Within DFT (r2SCAN), GaNiHfLi (space group F4̄3m) is found to have an electron DOS mass m_de of 4.7 m0, a conduction-band effective DOS at 300 K of 2.6e+20 per cm³, an energy offset of the second conduction band from the first of 1.56 eV, a hole eff. mass of 0.69 m0, a density of states effective mass of holes of 3.8 m0 and an effective valence band density of states (300 K) of 1.9e+20 per cm³.

Within r2SCAN+rVV10, C₉H₆N₁₂S₄Zn₄ (space group R3m) is found to have an electron DOS mass m_de of 3.9 m0, a conduction-band effective DOS at 300 K of 2e+20 per cm³, an energy offset of the second conduction band from the first of 0.00 eV, a hole eff. mass of 4.9 m0, a density of states effective mass of holes of 4.1 m0 and an effective valence band density of states (300 K) of 2.1e+20 per cm³.

Fr2ThI6 (space group Fm-3m) was studied in r2SCAN+rVV10, where its electron DOS mass m_de equals 7.6 m0, its conduction-band effective DOS at 300 K equals 5.3e+20 per cm³, its energy offset of the second conduction band from the first equals 0.00 eV, its hole eff. mass equals 1.2 m0, its density of states effective mass of holes equals 5.1 m0 and its effective valence band density of states (300 K) equals 2.9e+20 per cm³.

Within r2SCAN+rVV10, SnInNaSe₄ (space group I4̄) is found to have an electron DOS mass m_de of 0.30 m0, a conduction-band effective DOS at 300 K of 4.1e+18 per cm³, an energy offset of the second conduction band from the first of 1.26 eV, a hole eff. mass of 1.9 m0, a density of states effective mass of holes of 2.3 m0 and an effective valence band density of states (300 K) of 8.6e+19 per cm³.

GaBa₂SbO (space group P2₁/m) was studied in r2SCAN+rVV10, where its electron DOS mass m_de equals 0.29 m0, its conduction-band effective DOS at 300 K equals 4e+18 per cm³, its energy offset of the second conduction band from the first equals 0.39 eV, its hole eff. mass equals 0.52 m0, its density of states effective mass of holes equals 1.2 m0 and its effective valence band density of states (300 K) equals 3.4e+19 per cm³.

Within r2SCAN+rVV10, Ce(SO₄)₂·4H₂O (space group Fddd) is found to have an electron DOS mass m_de of 38 m0, a conduction-band effective DOS at 300 K of 6e+21 per cm³, an energy offset of the second conduction band from the first of 0.00 eV, a hole eff. mass of 11 m0, an intralayer hole effective mass of 16 m0 and a density of states effective mass of holes of 16 m0.

Within r2SCAN+U, NpMnZn₂O₆ (space group R3̄) is found to have an electron DOS mass m_de of 2.1 m0, a conduction-band effective DOS at 300 K of 7.8e+19 per cm³, a gap to the next-higher conduction band in the same spin channel of 0.32 eV, a spin splitting between the conduction band edges of 0.53 eV, a hole eff. mass of 1.3 m0 and a density of states effective mass of holes of 1.8 m0.

NpScLi₂Cl₈ (space group P2/m) was studied in r2SCAN+rVV10, where its electron DOS mass m_de equals 2.9 m0, its conduction-band effective DOS at 300 K equals 1.3e+20 per cm³, its gap to the next-higher conduction band in the same spin channel equals 0.38 eV, its spin splitting between the conduction band edges equals 0.17 eV, its hole eff. mass equals 4.9 m0 and its density of states effective mass of holes equals 6.5 m0.

BaCN₂ (barium carbodiimide) (space group R3̄c) was studied in DFT (r2SCAN), where its electron DOS mass m_de equals 0.84 m0, its conduction-band effective DOS at 300 K equals 1.9e+19 per cm³, its energy offset of the second conduction band from the first equals 1.55 eV, its hole eff. mass equals 2.4 m0, its density of states effective mass of holes equals 5.1 m0 and its effective valence band density of states (300 K) equals 2.9e+20 per cm³.

Within DFT (r2SCAN), Cs3RbV2O7 (space group C2/m) is found to have an electron DOS mass m_de of 3.9 m0, a conduction-band effective DOS at 300 K of 1.9e+20 per cm³, an energy offset of the second conduction band from the first of 0.00 eV, a hole eff. mass of 12 m0, a density of states effective mass of holes of 9.5 m0 and an effective valence band density of states (300 K) of 7.3e+20 per cm³.

C4H5N3 (space group C2/c) was studied in r2SCAN+rVV10, where its electron DOS mass m_de equals 5.7 m0, its conduction-band effective DOS at 300 K equals 3.4e+20 per cm³, its energy offset of the second conduction band from the first equals 0.00 eV, its hole eff. mass equals 6.2 m0, its density of states effective mass of holes equals 7.3 m0 and its effective valence band density of states (300 K) equals 4.9e+20 per cm³.

C2H14F4O5SZr (space group P-1) was studied in r2SCAN+rVV10, where its electron DOS mass m_de equals 14 m0, its conduction-band effective DOS at 300 K equals 1.4e+21 per cm³, its energy offset of the second conduction band from the first equals 0.00 eV, its hole eff. mass equals 25 m0, its density of states effective mass of holes equals 13 m0 and its effective valence band density of states (300 K) equals 1.2e+21 per cm³.

Within r2SCAN+U, K3Zn2MnF9 (space group P4/mmm) is found to have an electron DOS mass m_de of 0.54 m0, a conduction-band effective DOS at 300 K of 1e+19 per cm³, a gap to the next-higher conduction band in the same spin channel of 1.07 eV, a hole eff. mass of 5.4 m0, a density of states effective mass of holes of 7.9 m0 and an effective valence band density of states (300 K) of 5.6e+20 per cm³.

Within DFT (r2SCAN), Rb2CoAgH6 (space group P-3m1) is found to have an electron DOS mass m_de of 2.3 m0, a conduction-band effective DOS at 300 K of 8.5e+19 per cm³, an energy offset of the second conduction band from the first of 0.37 eV, a hole eff. mass of 15 m0, a density of states effective mass of holes of 35 m0 and an effective valence band density of states (300 K) of 5.1e+21 per cm³.

Within DFT (r2SCAN), PdCaF₄ (space group P2₁/c) is found to have an electron DOS mass m_de of 12 m0, a conduction-band effective DOS at 300 K of 1.1e+21 per cm³, a gap to the next-higher conduction band in the same spin channel of 0.14 eV, a hole eff. mass of 6.1 m0, a density of states effective mass of holes of 6.9 m0 and an effective valence band density of states (300 K) of 4.6e+20 per cm³.

Within r2SCAN+rVV10, CdS (cadmium monosulfide) (space group R3m) is found to have an electron DOS mass m_de of 0.16 m0, a conduction-band effective DOS at 300 K of 1.6e+18 per cm³, an energy offset of the second conduction band from the first of 1.59 eV, a hole eff. mass of 1.2 m0, a density of states effective mass of holes of 2.0 m0 and an effective valence band density of states (300 K) of 6.9e+19 per cm³. Experiment gives CdS (P63mc) a hole mass of 0.8 m_e (300 K).

ZrHf₂Li₆N₆ (space group P3̄1m) was studied in DFT (r2SCAN), where its electron DOS mass m_de equals 2.8 m0, its conduction-band effective DOS at 300 K equals 1.2e+20 per cm³, its energy offset of the second conduction band from the first equals 0.30 eV, its hole eff. mass equals 0.62 m0, its density of states effective mass of holes equals 1.4 m0 and its effective valence band density of states (300 K) equals 4.2e+19 per cm³.

Within r2SCAN+rVV10, Y₂OTe₂ (space group C2/m) is found to have an electron DOS mass m_de of 0.67 m0, a conduction-band effective DOS at 300 K of 1.4e+19 per cm³, an energy offset of the second conduction band from the first of 0.66 eV, a hole eff. mass of 1.3 m0, a density of states effective mass of holes of 4.7 m0 and an effective valence band density of states (300 K) of 2.5e+20 per cm³.

Within DFT (r2SCAN), SrTeO3 (space group C2) is found to have an electron DOS mass m_de of 7.0 m0, a conduction-band effective DOS at 300 K of 4.6e+20 per cm³, an energy offset of the second conduction band from the first of 0.00 eV, a hole eff. mass of 19 m0, a density of states effective mass of holes of 10 m0 and an effective valence band density of states (300 K) of 8.1e+20 per cm³.

Within r2SCAN+rVV10, Ba₂OIF (space group Cmme) is found to have an electron DOS mass m_de of 0.70 m0, a conduction-band effective DOS at 300 K of 1.5e+19 per cm³, an energy offset of the second conduction band from the first of 0.23 eV, a hole eff. mass of 3.7 m0, a density of states effective mass of holes of 5.3 m0 and an effective valence band density of states (300 K) of 3.1e+20 per cm³.

Within DFT (r2SCAN), OsScSr₂O₆ (space group P2₁/c) is found to have an electron DOS mass m_de of 1.8 m0, a conduction-band effective DOS at 300 K of 5.8e+19 per cm³, a gap to the next-higher conduction band in the same spin channel of 0.62 eV, a hole eff. mass of 2.1 m0, a density of states effective mass of holes of 3.7 m0 and an effective valence band density of states (300 K) of 1.8e+20 per cm³.

TiMnO₄ (space group I4̄m2) was studied in r2SCAN+U, where its electron DOS mass m_de equals 0.32 m0, its conduction-band effective DOS at 300 K equals 4.5e+18 per cm³, its gap to the next-higher conduction band in the same spin channel equals 1.12 eV, its spin splitting between the conduction band edges equals 1.74 eV, its hole eff. mass equals 2.5 m0 and its density of states effective mass of holes equals 2.8 m0.

SnSrK₂Se₄ (space group I4̄2m) was studied in r2SCAN+rVV10, where its electron DOS mass m_de equals 0.35 m0, its conduction-band effective DOS at 300 K equals 5.3e+18 per cm³, its energy offset of the second conduction band from the first equals 1.64 eV, its hole eff. mass equals 1.3 m0, its density of states effective mass of holes equals 1.7 m0 and its effective valence band density of states (300 K) equals 5.4e+19 per cm³.

Within DFT (r2SCAN), Ba3SrSn2O6 (space group P-3m1) is found to have an electron DOS mass m_de of 1.1 m0, a conduction-band effective DOS at 300 K of 2.8e+19 per cm³, an energy offset of the second conduction band from the first of 1.78 eV, a hole eff. mass of 1.0 m0, a density of states effective mass of holes of 1.0 m0 and an effective valence band density of states (300 K) of 2.7e+19 per cm³.

Sb₂PoSe₂ (space group R3m) was studied in r2SCAN+rVV10, where its electron DOS mass m_de equals 1.0 m0, its conduction-band effective DOS at 300 K equals 2.5e+19 per cm³, its energy offset of the second conduction band from the first equals 0.40 eV, its hole eff. mass equals 0.23 m0, its intralayer hole effective mass equals 0.23 m0 and its density of states effective mass of holes equals 1.1 m0.

AcBiNa₂F₈ (space group Pmmm) was studied in DFT (r2SCAN), where its electron DOS mass m_de equals 1.1 m0, its conduction-band effective DOS at 300 K equals 2.8e+19 per cm³, its energy offset of the second conduction band from the first equals 0.91 eV, its hole eff. mass equals 3.1 m0, its density of states effective mass of holes equals 4.5 m0 and its effective valence band density of states (300 K) equals 2.4e+20 per cm³.

Within DFT (r2SCAN), weberite-type NbPr₃O₇ is found to have an electron DOS mass m_de of 7.6 m0, a conduction-band effective DOS at 300 K of 5.2e+20 per cm³, an energy offset of the second conduction band from the first of 0.16 eV, a hole eff. mass of 1.9 m0, a density of states effective mass of holes of 2.5 m0 and an effective valence band density of states (300 K) of 9.7e+19 per cm³.

Within r2SCAN+rVV10, Ba₅As₂O₂ (space group Fmmm) is found to have an electron DOS mass m_de of 0.33 m0, a conduction-band effective DOS at 300 K of 4.8e+18 per cm³, an energy offset of the second conduction band from the first of 0.22 eV, a hole eff. mass of 0.88 m0, a density of states effective mass of holes of 2.2 m0 and an effective valence band density of states (300 K) of 8.3e+19 per cm³.

TlPbTeI (space group R3m) was studied in r2SCAN+rVV10, where its electron DOS mass m_de equals 1.4 m0, its conduction-band effective DOS at 300 K equals 4.3e+19 per cm³, its energy offset of the second conduction band from the first equals 1.08 eV, its hole eff. mass equals 0.34 m0, its density of states effective mass of holes equals 0.33 m0 and its effective valence band density of states (300 K) equals 4.8e+18 per cm³.

ZrRb₂IBr₅ (space group I4mm) was studied in r2SCAN+rVV10, where its electron DOS mass m_de equals 6.3 m0, its conduction-band effective DOS at 300 K equals 3.9e+20 per cm³, its energy offset of the second conduction band from the first equals 0.00 eV, its hole eff. mass equals 1.2 m0, its density of states effective mass of holes equals 2.6 m0 and its effective valence band density of states (300 K) equals 1.1e+20 per cm³.

RbTiBr5 (space group Imm2) was studied in r2SCAN+rVV10, where its electron DOS mass m_de equals 15 m0, its conduction-band effective DOS at 300 K equals 1.5e+21 per cm³, its energy offset of the second conduction band from the first equals 0.02 eV, its hole eff. mass equals 2.3 m0, its density of states effective mass of holes equals 2.7 m0 and its effective valence band density of states (300 K) equals 1.1e+20 per cm³.

Within r2SCAN+U+rVV10, NH₄Fe(SO₄)₂·2H₂O (space group P1) is found to have an electron DOS mass m_de of 13 m0, a conduction-band effective DOS at 300 K of 1.2e+21 per cm³, a gap to the next-higher conduction band in the same spin channel of 0.06 eV, a spin splitting between the conduction band edges of 3.63 eV, a hole eff. mass of 9.3 m0 and a density of states effective mass of holes of 6.4 m0.